{"formula": "interstitial H in amorphous In-Zn oxide (In:Zn = 1:3)", "case": "153-atom sample no. 4, Fermi level at the conduction band minimum, against ½H2", "xc": "HSE06 (relaxed in HSE06)", "remark": "a learned potential made the glass; the activation energy is too high, to judge by measurements", "lowest formation energy plus long-range migration barrier (charge +1) [eV]": 0.17}
{"formula": "interstitial H in amorphous In-Ga-Mg oxide (In:Ga:Mg = 1:1:1)", "case": "154-atom sample no. 4, Fermi level at the conduction band minimum, against ½H2", "xc": "HSE06", "remark": "a learned potential made the glass; the activation energy is too high, to judge by measurements on In-Ga-Zn oxides", "lowest formation energy plus long-range migration barrier (charge +1) [eV]": 0.64}
{"formula": "hydrogen interstitial defect in amorphous In-Hf-Zn oxide of metal composition In:Hf:Zn = 3:1:2", "case": "sample-averaged, E_F = CBM, ½H2 reference", "xc": "HSE06", "remark": "a learned potential made the glass; the activation energy is too high, to judge by measurements on In-Ga-Zn oxides", "lowest formation energy plus long-range migration barrier (charge +1) [eV]": 0.43}
{"formula": "interstitial H in amorphous In-Zn oxide (In:Zn = 1:5)", "case": "150-atom sample no. 4, Fermi level at the conduction band minimum, against ½H2", "xc": "DD-PBE0", "remark": "a learned potential made the glass; the activation energy is too high, to judge by measurements", "lowest formation energy plus long-range migration barrier (charge +1) [eV]": 0.26}